Computed values

DFT (PBE) run on Pb2Mn2Lu3Ge [Cmcm] finished: formation enthalpy = -0.25 eV atom⁻¹
DFT (PBEsol) run on CsBaI3 [Pm-3m] finished: formation enthalpy = -1.81 eV atom⁻¹
revTPSS run on TiSiC2 [P63mc] (remark: doubtful: it includes the strain energy of another functional's geometry) finished: formation enthalpy = -0.17 eV atom⁻¹
DFT (r2SCAN) run on InCo4Fe2Si [R-3m] (remark: doubtful: it includes the strain energy of another functional's geometry) finished: formation enthalpy = -0.21 eV atom⁻¹
DFT (r2SCAN) run on RbNaH2 [P4/mmm] finished: formation enthalpy = -0.16 eV atom⁻¹
DFT (LDA) run on GeSc2Te4 [R3m] finished: formation enthalpy = -0.91 eV atom⁻¹
DFT (PBEsol) run on HgCuPb2O4 [P4/mmm] finished: formation enthalpy = -0.74 eV atom⁻¹
PET-OMat-S (machine-learned potential) run on Zn3Pt3As2 [Pmm2] finished: formation enthalpy = -0.17 eV atom⁻¹